Simulation summary

the gas-phase protolysis MoH(O)2I + H2 → MoH2(O)2 + HI by CCSD(T)//ωB97X-D3(BJ) (remark: the same calculation in ωB97M-V missed its lab check on transition metals' reaction enthalpies) -> ΔH$_r$(T = 298 K) 145.5 kJ mol⁻¹
vapor-phase protonolysis of Sn(N(CH$_3$)$_2$)4 with CH$_3$OH, yielding Sn(N(CH$_3$)$_2$)3(CH$_3$O) + HN(CH$_3$)$_2$ by PW6B95-D3(BJ)//ωB97X-D3(BJ) -> ΔH$_r$(T = 298 K) -26.1 kJ mol⁻¹
the gas-phase ligand exchange RhH2F4 + SiH4 → RhH3F3 + SiH3F by PW6B95-D3(BJ)//ωB97X-D3(BJ) (remark: not checked against measurements; a species has a lower, rearranged form; a species is a high-lying quartet, not what would really form) -> ΔH$_r$(T = 298 K) -250.1 kJ mol⁻¹
gas-phase ligand-exchange reaction ScHCl$_2$ + BH$_3$ → ScH$_2$Cl + BH$_2$Cl by PBE0-D3(BJ)//ωB97X-D3(BJ) (remark: not checked against measurements) -> ΔH$_r$(T = 298 K) 126.1 kJ mol⁻¹
homogeneous gas reaction WBr5 + GeH2 → W(GeH2Br)Br4 (bond insertion) by PBE0-D3(BJ)//ωB97X-D3(BJ) (remark: the same calculation in ωB97M-V missed its lab check on transition metals' reaction enthalpies; strong spin-orbit coupling is left out; the bond is only partly broken in the product) -> ΔH$_r$(T = 298 K) -211.6 kJ mol⁻¹
protonolysis reaction Ta(CH$_3$)(NH$_2$)$_2$Cl$_2$(g) + NH$_3$(g) → Ta(NH$_2$)$_3$Cl$_2$(g) + CH$_4$(g) by ωB97M-V//ωB97X-D3(BJ) (remark: this method missed its lab check on transition metals' reaction enthalpies) -> ΔH$_r$(T = 298 K) -103.6 kJ mol⁻¹, ΔG$_{rxn}$ (100 °C, 1 bar) -94.3 kJ mol⁻¹, ΔG$_{rxn}$ (200 °C, 1 bar) -92.1 kJ mol⁻¹, ΔG$_{rxn}$ (300 °C, 1 bar) -89.9 kJ mol⁻¹, ΔG$_{rxn}$ (400 °C, 1 bar) -87.8 kJ mol⁻¹
gas-phase abstraction Ni(Me-amd)2 + CH3 → Ni(CH3NC(CH3)NCH2)(Me-amd) + CH4, Me-amd: N,N'-dimethylacetamidinate by PBE0-D3(BJ)//ωB97X-D3(BJ) (remark: the same calculation in ωB97M-V missed its lab check on transition metals' reaction enthalpies; spin-contaminated) -> ΔH$_r$(T = 298 K) -91.9 kJ mol⁻¹
protonolysis reaction Ga(C$_2$H$_5$)$_2$(NH$_2$)(g) + NH$_3$(g) → Ga(C$_2$H$_5$)(NH$_2$)$_2$(g) + C$_2$H$_6$(g) by PBE0-D3(BJ)//ωB97X-D3(BJ) -> ΔH$_r$(T = 298 K) -52.6 kJ mol⁻¹
gas-phase ligand-exchange reaction MoH$_3$Cl$_2$ + AlH$_3$ → MoH$_4$Cl + AlH$_2$Cl by CCSD(T)//ωB97X-D3(BJ) (remark: not checked against measurements) -> ΔH$_r$(T = 298 K) -5.9 kJ mol⁻¹
the gas-phase protolysis SiH(CH3)3 + H2 → SiH2(CH3)2 + CH4 by CCSD(T)//ωB97X-D3(BJ) -> ΔH$_r$(T = 298 K) -13.1 kJ mol⁻¹
gas-phase oxidative-addition pathway from Mo(CH$_2$CHCHCH$_2$)$_2$ + HCl to MoH(CH$_2$CHCHCH$_2$)$_2$Cl by PBE0-D3(BJ)//ωB97X-D3(BJ) (remark: the same calculation in ωB97M-V missed its lab check on transition metals' reaction enthalpies; a species has a lower, rearranged form) -> ΔH$_r$(T = 298 K) -162.0 kJ mol⁻¹
abstraction by Cl in the gas phase, Al(CH$_3$CH(CH$_3$)O)(CH$_3$)$_2$ + Cl → Al(CH$_3$CH(CH$_2$)O)(CH$_3$)$_2$ + HCl by ωB97M-V//ωB97X-D3(BJ) -> ΔH$_r$(T = 298 K) -2.4 kJ mol⁻¹, ΔG$_{rxn}$ (100 °C, 1 bar) -10.9 kJ mol⁻¹, ΔG$_{rxn}$ (200 °C, 1 bar) -13.6 kJ mol⁻¹, ΔG$_{rxn}$ (300 °C, 1 bar) -16.4 kJ mol⁻¹, ΔG$_{rxn}$ (400 °C, 1 bar) -19.3 kJ mol⁻¹
the gas-phase protolysis Pt(MeCp)(CH3)(NH2)2 + NH3 → Pt(MeCp)(NH2)3 + CH4 by r²SCAN-D4//ωB97X-D3(BJ) (remark: the same calculation in ωB97M-V missed its lab check on transition metals' reaction enthalpies; a ground state's spin is unsure) -> ΔH$_r$(T = 298 K) 24.4 kJ mol⁻¹
the gas-phase ligand exchange TiF4 + In(CH3)3 → Ti(CH3)F3 + In(CH3)2F by PW6B95-D3(BJ)//ωB97X-D3(BJ) (remark: not checked against measurements) -> ΔH$_r$(T = 298 K) 62.8 kJ mol⁻¹
gas-phase abstraction Ru(cymene)(chd) + CH$_3$ → Ru(cyclo[C(C(CH$_3$)$_2$)CHCHC(CH$_3$)CHCH])(chd) + CH$_4$, chd: 1,3-cyclohexadiene, cymene: p-cymene by r²SCAN-D4//ωB97X-D3(BJ) (remark: the same calculation in ωB97M-V missed its lab check on transition metals' reaction enthalpies) -> ΔH$_r$(T = 298 K) -78.7 kJ mol⁻¹
gas-phase ligand-exchange reaction TaH$_3$I$_2$ + SiH$_4$ → TaH$_4$I + SiH$_3$I by CCSD(T)//ωB97X-D3(BJ) (remark: not checked against measurements) -> ΔH$_r$(T = 298 K) 132.0 kJ mol⁻¹